At the r2SCAN+rVV10 shifted to the HSE06 gap level, (H₃O)(H₂)Cl·2H₂O (Cc, No. 9) shows a RI (long-wavelength limit) of 1.47, a clamped-ion dielectric permittivity ε(∞) of 2.15, a refractive index at 589 nm of 1.48, a birefringence in the long-wavelength limit of 0.039, a 589 nm birefringence of 0.040 and a constringence of 63. At the DFT-r2SCAN level, O₉Ti₄Tl₂ (C2/m, No. 12) shows an electron effective mass mn* (density of states) of 5.3 m_0, an effective DOS Nc (T = 300 K) of 3.1e+20 cm⁻³, a CB1–CB2 separation of 0.06 eV, an effective hole mass of 4.1 m_0, a valence band DOS mass of 5.7 m_0 and an effective density of states in the valence band at room temperature of 3.4e+20 cm⁻³. At the DFT-r2SCAN level, Ge₂Ni₃Sr (P6₃/mmc, No. 194) shows an imaginary part of the interband dielectric function at 3 eV of 7.8 and an imaginary part of the interband dielectric function at 5 eV of 7.2. According to DFT-r2SCAN, Au₃Ge₄SnSr₂ (P4̄m2, No. 115) has a density of electronic states at εF of 0.31 per eV per atom.